First-principles data

## rhombohedral Cu$_3$Ni$_2$ (space group R$\bar{3}$m), (10$\bar{1}$1) surface plane, 6.4 Å film
GGA-PBEsol results
surface energy per unit area: 2.3 J/m²

## beta-BFe (space group Pnma), (001) surface plane, 8.0 Å film
GGA-PBE results
surface energy per unit area: 2.7 J/m²

## orthorhombic BiMg$_2$ (space group Amm2), (010) surface plane, 3.5 Å film
r²SCAN results
remark: doubtful: it includes the strain energy of another functional's geometry
surface energy per unit area: 0.4 J/m²

## β-N$_4$Si$_3$, (0001) surface plane, 4.4 Å film
GGA-PBE results
surface energy per unit area: 2.8 J/m²
experimental value: N4Si3 (phase not stated): mean surface energy = 1.8 J/m² (powder, clean, not oxidised)

## monoclinic BrCuTe$_2$ (space group P2$_1$/c), (010) surface plane, 12.0 Å film
BLYP+D3(BJ) results
remark: doubtful: it includes the strain energy of another functional's geometry
surface energy per unit area: 0.6 J/m²

## chalcopyrite AgGaSe2 (space group I-42d), (110) surface, 6.3 Å film
GGA-PBEsol results
surface energy per unit area: 0.3 J/m²

## trigonal AgCu (space group P3m1), (11$\bar{2}$0) surface plane, 4.1 Å film
r²SCAN results
remark: doubtful: it includes the strain energy of another functional's geometry
surface energy per unit area: 1.2 J/m²

## orthorhombic NiPd (space group Pmmn), (001) surface plane, 21.6 Å film
vdW-DF-cx results
remark: doubtful: it includes the strain energy of another functional's geometry
surface energy per unit area: 2.2 J/m²